C on Si's site near the interface of nitrided SiO2 on the polar faces of 4H-SiC, 1.9 Å into the amorphous SiO2 from interface 2, the C face, (000-1), of 4H-SiC against nitrided SiO2, at a site bonded to 4 O | DFT-HSE06 (remark: one site in one model) | total spin magnetic moment (q = +2) 0.00 μ_B | d(C–O), shortest bond of the C atom, q = +2 1.272 Å | partial charge of the carbon atom from intrinsic atomic orbitals, charge state +2 0.81 e
interstitial O near the interface of orthorhombic Hf0.5Zr0.5O2(100) on amorphous Al2O3, 2.4 Å into the amorphous Al2O3 from interface 1, bonded to 4 Al at charge 0, bonded to 3 Al at charge -2, Fermi level at the VBM of orthorhombic Hf0.5Zr0.5O2, against O2 molecules | DFT-r2SCAN (remark: one site in one model; not converged with the cell's size; not checked against measurements) | ΔE_f, charge state -1 2.58 eV | ΔE_f, charge state -2 4.12 eV
initially bare Ru(10-10), after adsorbing 6.5 Cl per nm², reaction HCl(g) → Cl(surface) + 1/2 H2(g), 0.92 nm² cell | rev-vdW-DF2//r²SCAN+rVV10 (remark: r2SCAN+rVV10 missed its lab check; r2SCAN+rVV10's magnetism here may be an artefact) | mean energy of reaction for building up this coverage from zero -1.60 eV
4H-CSi, oxygen-for-carbon substitution complexed with a titanium-for-silicon substitution (O_C–Ti_Si), in its lowest form at each charge | DFT-HSE06 (remark: not checked against measurements) | formation energy change ΔE_form at the VBM for defect charge +1 and a -1.5% hydrostatic change in cell volume 85 meV | formation energy change ΔE_form at the VBM for defect charge +1 and a +1.5% hydrostatic change in cell volume -85 meV | strain-induced shift in formation energy under -2% in-plane biaxial strain on (001), q = +1, E_F = E_VBM 430 meV | strain-induced shift in formation energy under +2% in-plane biaxial strain on (001), q = +1, E_F = E_VBM -287 meV | change in defect formation energy at -1% strain under uniaxial stress along [100] for charge state +1, most favorable orientation, Fermi level at the VBM 107 meV | change in defect formation energy at +1% strain under uniaxial stress along [100] for charge state +1, most favorable orientation, Fermi level at the VBM -54 meV